- alpha-iron sesquioxide (R-3c, rhombohedral), transition: Néel: HSE06 fit to orders, Monte Carlo Néel temperature by the fit to orders in HSE06 763 K [lab value: Néel temperature = 950 K (α, corundum, canted spin structure)]